We ran DFT (r2SCAN) on In incorporated on the Ti sublattice in tetragonal Ti2Ag [No. 139] (1 out of 18) and found that its N(E) within ~0.4 eV of E_F is 0.699 states/eV per atom. We ran DFT (r2SCAN) on a neutral In-site vacancy (site 1 of 4) in trigonal In4GaAlP6 [No. 156] (48-atom cell, chemical potentials of the pure elements) (remark: doubtful) and found that its defect formation enthalpy ΔH_f is 4.45 eV. We ran hybrid DFT (HSE06) on Cr incorporated on the Si sublattice in orthorhombic Ba2SiO4 (1 out of 4) and found that its ΔE_sub is 3.65 eV. We ran DFT-PBEsol on rhombohedral Np2NSb [No. 166] and found that its net magnetization is 1.85 μ_B/atom. We ran hybrid DFT (HSE06) on the (11-20) surface of CdS [R3m] (8.2 Å film) and found that its calculated energy gap is 2.76 eV. In experiments on bulk CdS (hexagonal (greenockite)), the band gap is 2.42 eV (direct). We ran r2SCAN+rVV10 on tetragonal Mg2MnAu9 [No. 123] and found that its spin polarization near the Fermi level is -11.71 % and its largest local spin magnetic moment μ_spin is 4.478 Bohr magnetons. When Ba incorporated on the Y sublattice (site 2 of 2) in rhombohedral CaY2ZrO6 [No. 146] (1 out of 8) is calculated with DFT (r2SCAN), the ΔE_sub is 5.17 eV. When filled skutterudite BaPt4Ge12 is calculated with hybrid DFT (HSE06), the N(E) within ~0.4 eV of E_F is 0.418 states/eV per atom. When Nb3WMo2 [Imma] is calculated with PET-OMAD-S (machine-learned potential) (remark: without LO-TO splitting), the highest optical phonon frequency at Γ is 246 cm-1. We ran PET-OMat-S (machine-learned potential) on Hf2NiSi2 [P4/mbm] and found that its VRH shear modulus G is 86.26 GPa, its E_VRH is 218.5 GPa, its single-crystal elastic constant C11 is 232.3 GPa, its single-crystal elastic constant C12 is 101.7 GPa, its single-crystal elastic constant C13 is 126.9 GPa and its single-crystal elastic constant C33 is 229.0 GPa. We ran rev-vdW-DF2 on a thin (0001)-oriented layer of Pt3Ag2 (ca. 12 Å thick, outermost platinum exchanged for ruthenium) and found that its WF is 5.71 eV. We ran optB86b-vdW on K incorporated on the Ti sublattice in C54-TiSi2 (25% K-doped) and found that its N(E) within ~0.4 eV of E_F is 0.518 states/eV per atom.